Compound; Functional; Result
gaseous AlCl2(NEtMe); PBE0-D3(BJ); "Al-Cl distance (centre to ligand) 2.085 Å; Al-N distance (centre to ligand) 1.752 Å; intrinsic atomic orbital charge on the central Al 1.08 e; Bader charge on the central Al 2.40 e"
gas-phase reaction Al(CH3)3 + HCl → Al(CH3)2Cl + CH4; ωB97X-D3(BJ); "Al-Cl distance (new bond in the first product) 2.11 Å; Al-Cl Mayer bond order (new bond in the first product) 1.14; Hirshfeld charge on the Al in the first product 0.58 e; H-C distance (new bond in the second product) 1.10 Å; H-C Mayer bond order (new bond in the second product) 1.00"